With DFT-r2SCAN, we obtain for Cd_Al substitutional defect at a 90° Shockley partial with Sb core in AlSb (aluminum antimonide) (F-43m) (Burgers vector 1/6⟨112⟩, line along ⟨110⟩, glide plane (111), core structure: glide set, with the double-period reconstruction, one defect per 17.5 Å of line) a d_NN(Cd), bulk, q = -1 of 2.77 Å and a net charge on the cadmium atom from Löwdin population analysis, for the bulk defect with total charge -1 of 1.20 e.